amorphous Si–C (18 at.% Si and 82 at.% C, mass density 2.303 g cm⁻³) by r²SCAN+rVV10 (remark: a learned potential made the glass; this method failed its lab check; its conductivities tend to be low) → thermal conductivity (Allen-Feldman, 600 K) 1.64 W/(m K)
amorphous Hf0.78Zr0.22Ox by r²SCAN+rVV10 (remark: a learned potential made the glass; this method failed its lab check; its conductivities tend to be low) → thermal conductivity (Allen-Feldman, 100 K) 0.415 W/(m K), thermal conductivity (Allen-Feldman, 150 K) 0.585 W/(m K), thermal conductivity (Allen-Feldman, 200 K) 0.714 W/(m K), thermal conductivity (Allen-Feldman, 250 K) 0.809 W/(m K), thermal conductivity (Allen-Feldman, 400 K) 0.961 W/(m K), thermal conductivity (Allen-Feldman, 500 K) 1.01 W/(m K)
amorphous SiLaZrOxNy (Si:La:Zr = 67:20:13, O:N = 65:35) by r²SCAN+rVV10 (remark: a learned potential made the glass; this method failed its lab check; its conductivities tend to be low) → thermal conductivity (Allen-Feldman, 600 K) 0.933 W/(m K)
amorphous La0.73Y0.18Ba0.09O1.455 by r²SCAN+rVV10 (remark: a learned potential made the glass; this method failed its lab check; its conductivities tend to be low) → thermal conductivity (Allen-Feldman, 100 K) 0.427 W/(m K), thermal conductivity (Allen-Feldman, 150 K) 0.549 W/(m K), thermal conductivity (Allen-Feldman, 200 K) 0.623 W/(m K), thermal conductivity (Allen-Feldman, 250 K) 0.669 W/(m K), thermal conductivity (Allen-Feldman, 400 K) 0.732 W/(m K), thermal conductivity (Allen-Feldman, 500 K) 0.750 W/(m K)
amorphous In0.59Hf0.24Si0.17O1.705 by r²SCAN+rVV10 (remark: a learned potential made the glass; this method failed its lab check; its conductivities tend to be low) → thermal conductivity (Allen-Feldman, 600 K) 0.781 W/(m K)
amorphous Sb21S79 by r²SCAN+rVV10 (remark: a learned potential made the glass; this method failed its lab check; its conductivities tend to be low) → thermal conductivity (Allen-Feldman, 600 K) 0.165 W/(m K)
amorphous In0.14Si0.19As0.07Se0.6 by r²SCAN+rVV10 (remark: a learned potential made the glass; this method failed its lab check; its conductivities tend to be low) → thermal conductivity (Allen-Feldman, 100 K) 0.129 W/(m K), thermal conductivity (Allen-Feldman, 150 K) 0.139 W/(m K), thermal conductivity (Allen-Feldman, 200 K) 0.144 W/(m K), thermal conductivity (Allen-Feldman, 250 K) 0.147 W/(m K), thermal conductivity (Allen-Feldman, 400 K) 0.151 W/(m K), thermal conductivity (Allen-Feldman, 500 K) 0.152 W/(m K)
amorphous Ta62Hf17Ge11Si10 oxide by r²SCAN+rVV10 (remark: a learned potential made the glass; this method failed its lab check; its conductivities tend to be low) → thermal conductivity (Allen-Feldman, 600 K) 0.747 W/(m K)
amorphous Al61Hf18Si14Zr7 oxide by r²SCAN+rVV10 (remark: a learned potential made the glass; this method failed its lab check; its conductivities tend to be low) → thermal conductivity (Allen-Feldman, 100 K) 0.415 W/(m K), thermal conductivity (Allen-Feldman, 150 K) 0.641 W/(m K), thermal conductivity (Allen-Feldman, 200 K) 0.820 W/(m K), thermal conductivity (Allen-Feldman, 250 K) 0.954 W/(m K), thermal conductivity (Allen-Feldman, 400 K) 1.18 W/(m K), thermal conductivity (Allen-Feldman, 500 K) 1.26 W/(m K)
amorphous Si0.26As0.14Te0.48S0.12 by r²SCAN+rVV10 (remark: a learned potential made the glass; this method failed its lab check; its conductivities tend to be low) → thermal conductivity (Allen-Feldman, 600 K) 0.111 W/(m K)
amorphous Nb0.53Ba0.27Si0.2O1.995 by r²SCAN+rVV10 (remark: a learned potential made the glass; this method failed its lab check; its conductivities tend to be low) → thermal conductivity (Allen-Feldman, 600 K) 0.653 W/(m K)
amorphous Nb62La38 oxide by r²SCAN+rVV10 (remark: a learned potential made the glass; this method failed its lab check; its conductivities tend to be low) → thermal conductivity (Allen-Feldman, 100 K) 0.376 W/(m K), thermal conductivity (Allen-Feldman, 150 K) 0.501 W/(m K), thermal conductivity (Allen-Feldman, 200 K) 0.590 W/(m K), thermal conductivity (Allen-Feldman, 250 K) 0.655 W/(m K), thermal conductivity (Allen-Feldman, 400 K) 0.762 W/(m K), thermal conductivity (Allen-Feldman, 500 K) 0.796 W/(m K)